First-principles data

the reaction MoCp(CO)2(NO)* + O* → MoCp(CO)(NO)* + CO2* on Mo(111) by harmonic transition-state theory on r²SCAN+rVV10//rev-vdW-DF2 (remark: the same calculation in rev-vdW-DF2 missed its lab check on barriers; a much lower path may exist; only an estimate, as no saddle converged) -> lg(k_f/s⁻¹) at 200 °C, site-normalised, unit coverages -17.4, lg(k_f/s⁻¹) at 300 °C, site-normalised, unit coverages -12.2, lg(k_f/s⁻¹) at 400 °C, site-normalised, unit coverages -8.5, log10 of the site-normalized backward rate constant in s⁻¹ at unit coverages, 300 °C -8.5
CH3C(O)2CHC(CH3)O* + O* → CH3C(O)2CHC(CH2)O* + OH* step on the (10-11) surface of Ru by harmonic transition-state theory on optB88-vdW//rev-vdW-DF2 (remark: the same calculation in rev-vdW-DF2 missed its lab check on barriers; the barrier may be too low, as DFT didn't follow the whole path) -> lg(k_f/s⁻¹) at 200 °C, site-normalised, unit coverages 0.8, lg(k_f/s⁻¹) at 300 °C, site-normalised, unit coverages 2.9, lg(k_f/s⁻¹) at 400 °C, site-normalised, unit coverages 4.3, log10 of the site-normalized backward rate constant in s⁻¹ at unit coverages, 300 °C 3.5